DFT results

[rev-vdW-DF2] the reaction CH3CH2OH* → CH3CHOH* + H* on Ru(0001) precovered with 9.8 O per nm², 1.02 nm² cell (remark: this method missed its lab check on clean surfaces' barriers; the barrier may be too high, as the path starts above the reactants' lowest state; any barrier to entering the layer is left out): E_TS − E(gas-phase reactant) = 0.03 eV
[r2SCAN+rVV10//rev-vdW-DF2] loss of one H atom from adsorbed HCOOH to the Mo(321) surface, leaving COOH* and H*, at a C6H6 precoverage of 1.2 per nm², 1.67 nm² cell (remark: the same calculation in rev-vdW-DF2 missed its lab check on clean surfaces' barriers; any barrier to entering the layer is left out): E_TS − E(gas-phase reactant) = -1.80 eV
[optB88-vdW//rev-vdW-DF2] CH3CH2OH* → CH2CH2OH* + H* on Ir(111) with 1.9 hfac ligands per nm² preadsorbed, 1.61 nm² cell, hfac: hexafluoroacetylacetonate (remark: the same calculation in rev-vdW-DF2 missed its lab check on clean surfaces' barriers; any barrier to entering the layer is left out): E_TS − E(gas-phase reactant) = -0.41 eV